DFT results

orthorhombic Na2Pd3Se4 in Fmmm, #69; r2SCAN+D3(BJ); volume: 22.1 Å^3/atom
tetragonal HfTiN2O in I4mm, #107, -1.6% (110) biaxial strain; BLYP+U; strain energy: 9.207 meV/atom; average in-plane stress (σxx + σyy)/2 (tensile > 0): -5.725 GPa
tetragonal CdSnSe2 in P4/mmm, #123; vdW-DF2; formation energy per atom: -0.55 eV/atom
monoclinic VTiSiGe3 in C2, #5; r²SCAN; formation energy per atom: -0.28 eV/atom
tetragonal Ni5PtCo2 in I4/mmm, #139; r²SCAN; net spin moment: 1.01 Bohr magnetons per atom
tetragonal LaNiSb2 in P4/nmm, #129, -0.5% (110) biaxial strain; HSE06; electronic DOS in a window of about ±0.2 eV centered on the Fermi energy: 0.409 states/eV per atom; strain energy: 0.489 meV/atom; average in-plane stress (σxx + σyy)/2 (tensile > 0): -0.704 GPa
Ba3Pd3Zn3Ga2Si in Cm; PET-OMAD-S (machine-learned potential); shear sound speed (polycrystalline): 1.745 km/s; Debye temperature (elastic): 203.3 K
Ca2EuZn2Ga in I4/mmm; r²SCAN; electronic DOS in a window of about ±0.4 eV centered on the Fermi energy: 1.119 states/eV per atom; DOS spin polarization near EF: 50.00 %; VRH shear modulus G: 26.06 GPa; modulus of elasticity (Hill average): 63.77 GPa; highest zone-center phonon frequency of the computed cell: 189.0 cm^-1; maximum spin magnetic moment on a single atom: 6.856 μB